Calculated properties

Calculations on Fe substituting for Mn in MnAl (Pm-3m) (1 in 16) with r²SCAN+rVV10 yield a density of states within about 0.4 eV of the Fermi level of 0.550 states/eV per atom, a spin polarisation near the Fermi level of -37.96 %, a net spin moment of the cell of 49.94 μB and a largest spin moment on one atom of 3.369 μB.
With PBEsol, we obtain for a Pb dopant on an As site (PbAs) in tetragonal ordered LaIr2As0.5P1.5 (P-4m2) (substituted fraction x = 1/4) a substitution energy of 3.0 eV.
With HSE06, we obtain for tetragonal BaIr2GaSn(100) surface (P4/nmm) (slab thickness = 8.9 Å) a work function of 3.4 eV.
Calculations on neutral Ni at an interstitial site (Ni_i) in hexagonal Ba3CaRu2O9 (P63/mmc) (supercell of 30 atoms) with GAM (remark: not the ground state) yield a net spin moment of the cell of 6.005 μB and a largest spin moment on one atom of 1.582 μB.
With PBEsol, we obtain for orthorhombic Mg2Au (Pnma) a density of states within about 0.4 eV of the Fermi level of 0.334 states/eV per atom.
With r2SCAN, we obtain for rhombohedral Ta7Cr6(10-11) surface (R-3m) (slab thickness = 12.6 Å) a mean distance to the nearest neighbour of 2.520 Å, a distance between the film's outermost nuclei of 11.73 Å and a shortest distance between two atoms of 1.907 Å.
With PBEsol, we obtain for a neutral Mg vacancy in MgAgF4 (P21/c) (24-atom cell, from the pure elements) a defect formation energy of 9.1 eV.
Calculations on tetragonal LaRhPdGa2(100) surface (P4/nmm) (slab thickness = 4.3 Å) with r²SCAN+SOC yield a surface energy of 1.2 J/m2.
Calculations on rhombohedral Fr3K2AgSb2 (R-3m) with PBEsol (remark: doubtful) yield a static permittivity of 16.
With HSE06, we obtain for an Ag dopant on a Zn site (AgZn) (site 1 of 3) in orthorhombic MgLa2Pt3Zn4 (C222) (substituted fraction x = 1/12) a density of states within about 0.4 eV of the Fermi level of 0.420 states/eV per atom.
With v2-sregTM, we obtain for monoclinic Co3AlCu3 (Cm) a computed band gap of 0.0 eV.
Calculations on tetragonal ordered Hf0.5Zr0.5In0.5Al0.5 (P4mm) with BEEF-vdW yield a density of states within about 0.4 eV of the Fermi level of 0.682 states/eV per atom.